According to MACE-MPA-0 (machine-learned potential), Zn2Sn2As3Sb in #5 has a volume per atom of 27.6 Å3/atom. According to HSE06, Ga2Al4PNAs4 in #8 (remark: without LO-TO splitting) has a highest Γ-point phonon frequency of 620 1/cm. According to PBEsol, AgBi3O6 in #10 has a volume per atom of 15.1 Å3/atom. At the HSE06 level, Mg3Pt2Au in P4/mmm shows a compression modulus of 113 GPa. At the HSE06 level, WPt5 in #189 (external pressure of 3 GPa) shows a lowest optical phonon frequency at Γ (imaginary shown as negative) of 72.83 1/cm. At the HSE06+D3 level, BSeF in Amm2 shows a cell parameter a of 3.172 Å, a lattice parameter b of 6.956 Å, a c of 5.674 Å, a calculated density of 2.886 g/cm³, a mean nearest-neighbour distance of 1.527 Å and an average nearest-neighbor distance for fluorine atoms of 1.314 Å. At the PBEsol level, Cs2Ag2Cd2Te3Se in #5 shows a volume per atom of 31.2 Å3/atom. According to PBEsol, PoAlGaS4 in I-4 has a hole effective mass (harmonic mean over directions) of 0.749 m_0, a G_Hill of 21.19 GPa, a Young's modulus E in the Hill approximation of 47.81 GPa, a maximum zone-centre vibrational frequency of the computational cell of 463.1 1/cm, a ΔE_mix vs. I4/m PoAl2S4 and I4/m PoGa2S4 of 1.564 meV/atom and a ν (Hill average) of 0.128.